First-principles data

| crystal | system | functional | remark | sublimation enthalpy at 298 K [kJ/mol] |
|---|---|---|---|---|
| solid Pt(C10H5F7NO)2 (C10H5F7NO has SMILES [O-]C(=Cc1ccccn1)C(F)(F)C(F)(F)C(F)(F)F) | molecular crystal, space group P21/c, Z = 2 in the primitive cell, hypothetical structure based on the Pd analogue | rev-vdW-DF2 | this method missed its lab check on differences between like compounds; this functional's sublimation energies depend on the pseudopotentials | 159.3 |